First-principles data

B1WC gives Na₂AgBiS₄ (space group I4̄) a computed E_gap of 1.61 eV.

BLYP predicts that Ti2TaMoNi2 (space group P4mm) has a ΔHf of -0.28 eV atom⁻¹.

DFT (r2SCAN) predicts that CoNi₅Cu₄ (space group P4/mmm) (-1.6% uniaxial strain parallel to [100]) has a magnetization M of 0.38 μB per atom.

TASK gives InAl₅P₅Sb (space group Cm) (remark: doubtful) an electron band mass of 0.33 m_0.

DFT (r2SCAN) predicts that cristobalite-type germania (space group P4₁2₁2) has a hole conductivity effective mass (directional harmonic mean) of 2.671 m_0.

LMBJ gives C₆FCl₂N₃O₆ (space group C2) (at a pressure of 1.5 GPa) a computed minimum direct energy gap of 3.321 eV.

rev-vdW-DF2 predicts that InSeF (space group C2/m) has a GH of 11.06 GPa, a Hill-averaged Young's modulus of 29.26 GPa, a VRH Poisson's ratio of 0.322 and a hole conductivity effective mass (directional harmonic mean) of 0.711 m_0.

LAK gives Yb₂O₂Te (space group P3̄m1) (at a pressure of 3 GPa) a cell volume per atom of 17.9 Å³ per atom.